- monoclinic Sc2GeSiO7 (space group Cm): AM05 formation energy -2.8 eV/atom
- rhombohedral Ba2PCl (space group R-3m), under uniaxial strain of +4.5% in the [1-100] direction: DFT (LDA) (remark: doubtful) mean electronic relative permittivity 6.495, long-wavelength refractive index (mean over directions) 2.549
- cubic LaVO3 (lanthanum vanadite) (space group Pm-3m): AM05 (remark: doubtful) magnetic moment 0.1 μB/atom
- orthorhombic MgZn2Se3 (space group Imm2), under uniaxial strain of +1.5% in the [001] direction: WC electron effective mass 0.13 m_e